DFT results

β-silicon nitride, Hf_Si–Ge_Si complex, charge -1, spin 1/2, about C1 symmetry, nucleus: Si with 4 N at 1.65 to 1.75 Å, 3.06 Å from the atom with the most spin
functional: DD-PBE0 on HSE06 geometries
remark: this charge is never the stable one
net unpaired spin inside the atomic Voronoi polyhedron: 0.014 electrons

bare C54-phase TiSi₂(001), surface Si atom (bonded to 4 Ti, and to Si of the adsorbate; 0.1 Å above the adsorbate-free surface's top heavy atom) beside reacted SiMe3(OMe) (split into C3H9Si (on Si and Ti) and CH3O (on Ti)), θ = 0.64 nm⁻²
functional: r2SCAN on r2SCAN+rVV10 geometries
remark: the thin slab distorts; the surface is metastable, as it has a lower form; other products may be lower
Bader charge on Si in the ground state: -0.46 e
final-state Bader charge of Si, including the core-hole charge: -1.11 e